Task: estimate the DD-PBE0 on HSE06 geometries result for a vacancy of In in bixbyite In2O3 (Ia-3) (charge -2, spin 1/2, on the In site with 6 O at a mean 2.19 Å, about C1 symmetry, nucleus: In with 6 O at 2.15 to 2.20 Å, 2.2 Å from the atom with the most spin) (remark: this charge is never the stable one; the isotropic part lacks core polarization).
Answer: isotropic hyperfine coupling constant a_iso for ¹¹⁵In -160 MHz and anisotropic ¹¹⁵In hyperfine interaction constant b (A∥ = a + 2b) -0.72 MHz

Task: estimate the PBEsol on HSE06 geometries result for the Si_{Ga}-Vac_{In} complex in InGaZnO4 (IGZO) (P2/m) (Ga and Zn ordered in rows, charge -1, spin 1/2, on the In site with 6 O at a mean 2.19 Å, about C1 symmetry, nucleus: In with 6 O at 2.13 to 2.23 Å, 5.1 Å from the atom with the most spin) (remark: the isotropic part lacks core polarization).
Answer: isotropic hyperfine coupling constant a_iso for ¹¹⁵In -9.01 MHz and anisotropic ¹¹⁵In hyperfine interaction constant b (A∥ = a + 2b) 0.29 MHz

Q: What does PBEsol on HSE06 geometries give for Vac_{In} in zincblende indium(III) phosphide (charge 0, spin 1/2, about Cs symmetry, nucleus: In with 3 P at 2.59 to 2.70 Å and 1 In at 3.09 Å, 3.65 Å from the atom with the most spin, mean of 2 alike) (remark: a lower, rearranged state exists; the state is in doubt; the isotropic part lacks core polarization)?
A: The isotropic hyperfine coupling constant a_iso for ¹¹⁵In is 441 MHz and the anisotropic ¹¹⁵In hyperfine interaction constant b (A∥ = a + 2b) is 14.6 MHz.

Q: What does HSE06 give for the In_{Zn}-Vac_{Zn} complex in zincite (zinc(II) oxide) (charge +1, spin 1, about Cs symmetry, nucleus: In with 4 O at 1.99 to 2.14 Å, part of the defect, 4.57 Å from the atom with the most spin) (remark: the isotropic part lacks core polarization)?
A: The isotropic hyperfine coupling constant a_iso for ¹¹⁵In is -5.61 MHz and the anisotropic ¹¹⁵In hyperfine interaction constant b (A∥ = a + 2b) is 0.13 MHz.